Calculations on InScYN3 [Pmmn, orthorhombic] with PET-OMat-S (machine-learned potential) (remark: without LO-TO splitting) yield a highest optical phonon frequency at Γ of 572 cm⁻¹.
Calculations on Au3LaGe [Cm, monoclinic] with PET-OMat-S (machine-learned potential) (remark: without LO-TO splitting) yield a highest optical phonon frequency at Γ of 204 cm⁻¹.
Calculations on Al3Ru4W [I4/mmm, tetragonal] with DFT (PBEsol) (remark: without LO-TO splitting) yield a highest optical phonon frequency at Γ of 374 cm⁻¹.
Calculations on Sn2Ge3S2Se3 [Cm, monoclinic] with MACE-MPA-0 (machine-learned potential) (remark: without LO-TO splitting) yield a highest optical phonon frequency at Γ of 230 cm⁻¹.
With DFT (PBEsol), we obtain for CaCuSn [P-62m] (remark: without LO-TO splitting) a highest optical phonon frequency at Γ of 203 cm⁻¹.
With MEAM (force field), we obtain for Co4Ni [I4/m] (remark: without LO-TO splitting) a highest optical phonon frequency at Γ of 295 cm⁻¹.
With MACE-MPA-0+D3(BJ) (machine-learned potential), we obtain for ZrCu2S3 [P21/m, monoclinic] (remark: without LO-TO splitting) a highest optical phonon frequency at Γ of 349 cm⁻¹.
With optPBE-vdW, we obtain for SiSb2Te4 [R-3m] (remark: without LO-TO splitting) a highest optical phonon frequency at Γ of 213 cm⁻¹.
Calculations on Nb3TiC3 [R3m, rhombohedral] with DFT (PBEsol) (remark: without LO-TO splitting) yield a highest optical phonon frequency at Γ of 689 cm⁻¹.
Calculations on SrCa4S5 [C2/m] with DFT (PBEsol) (remark: without LO-TO splitting) yield a highest optical phonon frequency at Γ of 277 cm⁻¹.
With SevenNet-l3i5 (machine-learned potential), we obtain for AgBa2O4 [I4/mmm, tetragonal] (remark: without LO-TO splitting) a highest optical phonon frequency at Γ of 483 cm⁻¹.
With DFT (PBEsol), we obtain for BiCuCa [Pnma, orthorhombic] (remark: without LO-TO splitting) a highest optical phonon frequency at Γ of 209 cm⁻¹.
Calculations on Zn5CuAg4 [P4/mmm, tetragonal] with DFT (PBEsol) (remark: without LO-TO splitting) yield a highest optical phonon frequency at Γ of 188 cm⁻¹.
With DFT (PBEsol), we obtain for Ru4WV5 [P4/mmm, tetragonal] (remark: without LO-TO splitting) a highest optical phonon frequency at Γ of 293 cm⁻¹.
Calculations on Al5Co6Ta [Cmmm, orthorhombic] with EAM (force field) (remark: without LO-TO splitting) yield a highest optical phonon frequency at Γ of 322 cm⁻¹.
Calculations on Pt2TiScCa [I-4m2, tetragonal] with DFT (PBEsol) (remark: without LO-TO splitting) yield a highest optical phonon frequency at Γ of 293 cm⁻¹.
With MACE-MPA-0 (machine-learned potential), we obtain for Sn2Ni4Sm [I4/mcm, tetragonal] (remark: without LO-TO splitting) a highest optical phonon frequency at Γ of 240 cm⁻¹.
Calculations on KBaSb [F-43m] with PET-MAD-S 1.6 (machine-learned potential) (remark: without LO-TO splitting) yield a highest optical phonon frequency at Γ of 123 cm⁻¹.
With DFT (PBEsol), we obtain for Au4Ag3Al [P4/mmm] (remark: without LO-TO splitting) a highest optical phonon frequency at Γ of 272 cm⁻¹.
Calculations on K2SbBr5 [C2, monoclinic] with DFT (PBEsol) (remark: without LO-TO splitting) yield a highest optical phonon frequency at Γ of 168 cm⁻¹.
Calculations on Pt5Y4Ca [P4/mmm, tetragonal] with DFT (PBEsol) (remark: without LO-TO splitting) yield a highest optical phonon frequency at Γ of 222 cm⁻¹.
Calculations on Rb3CoH6 [Fm-3m] with DFT (PBEsol) (remark: without LO-TO splitting) yield a highest optical phonon frequency at Γ of 1837 cm⁻¹.
Calculations on AgPd3Hf2 [P4mm, tetragonal] with DFT (PBEsol) (remark: without LO-TO splitting) yield a highest optical phonon frequency at Γ of 188 cm⁻¹.
Calculations on HfRhAl [Pnma] with PET-OMAD-S (machine-learned potential) (remark: without LO-TO splitting) yield a highest optical phonon frequency at Γ of 336 cm⁻¹.
With DFT (PBEsol), we obtain for Au2Cu3 [Immm] (remark: without LO-TO splitting) a highest optical phonon frequency at Γ of 230 cm⁻¹.
Calculations on InPt2Ba2 [C2/c, monoclinic] with DFT (PBEsol) (remark: without LO-TO splitting) yield a highest optical phonon frequency at Γ of 156 cm⁻¹.
With SevenNet-l3i5 (machine-learned potential), we obtain for Nb2TiAs [I-4, tetragonal] (remark: without LO-TO splitting) a highest optical phonon frequency at Γ of 261 cm⁻¹.
With PET-OMAD-S (machine-learned potential), we obtain for ordered HgSe0.2Te0.8 [I-4, tetragonal] (remark: without LO-TO splitting) a highest optical phonon frequency at Γ of 157 cm⁻¹.
Calculations on HfZrAsP [P-3m1] with MACE-MPA-0 (machine-learned potential) (remark: without LO-TO splitting) yield a highest optical phonon frequency at Γ of 337 cm⁻¹.
Calculations on TiAg2MgSe4 [I-4, tetragonal] with DFT (r2SCAN) (remark: without LO-TO splitting) yield a highest optical phonon frequency at Γ of 322 cm⁻¹.
With Stillinger-Weber (force field), we obtain for Zn3HgSTe3 [Amm2, orthorhombic] (remark: without LO-TO splitting) a highest optical phonon frequency at Γ of 404 cm⁻¹.
Calculations on TaCu2Zn3 [P4/mmm] with PET-MAD-S 1.6 (machine-learned potential) (remark: without LO-TO splitting) yield a highest optical phonon frequency at Γ of 221 cm⁻¹.